{"compound": "NiCu₅", "space_group": "C2/m, no. 12", "system": "(001)-plane biaxial strain: -2.25%", "method": "GGA-PBEsol", "a-axis length [Å]": 4.241, "b-axis length [Å]": 7.358, "cell length c [Å]": 4.382, "D_calc [g/cm3]": 9.630, "average distance from each atom to its closest neighbor [Å]": 2.445, "minimum first-shell distance around Ni [Å]": 2.450}
{"compound": "ilmenite-type zinc metagermanate", "system": "at p = 3 GPa", "method": "GGA-PBEsol", "hole conductivity effective mass (directional harmonic mean) [m_e]": 2.021}
{"compound": "TaWS₂Se₂", "space_group": "P-6m2, no. 187", "system": "-0.8% [11-20] uniaxial strain", "method": "PBE+D3(BJ)", "mean atomic volume [Å^3/atom]": 19.2}
{"compound": "D022 VNi₃", "system": "at p = 16 GPa", "method": "GGA-PBE", "DOS within ~0.2 eV of EF [states/eV per atom]": 0.644, "⟨vF⟩ [10⁵ m/s]": 2.804, "isotropically averaged Drude plasma energy [eV]": 3.938, "ħω_p,ab [eV]": 3.992, "ωp ∥ c [eV]": 3.827, "⟨ρλ⟩ (orientational average) [10⁻¹⁶ Ω m²]": 11.43}
{"compound": "Zn₂BiBr", "space_group": "R-3m, no. 166", "method": "r²SCAN", "DOS within ~0.2 eV of EF [states/eV per atom]": 0.273, "⟨vF⟩ [10⁵ m/s]": 8.470}
{"compound": "delafossite copper indium oxide", "system": "(11-20)-plane biaxial strain: +0.8%", "method": "SevenNet-l3i5 (machine-learned potential)", "strain-induced change in total energy [meV per atom]": 1.346, "average of the two in-plane principal stresses (tension taken as positive) [GPa]": 1.889}
{"compound": "L10 NiCu", "method": "CHGNet 0.3.0 (machine-learned potential)", "mean atomic volume [Å^3/atom]": 11.2}
{"compound": "Sr₃HfTi₂O₉", "space_group": "P4/mmm, no. 123", "method": "GGA-PBE", "mean atomic volume [Å^3/atom]": 12.9}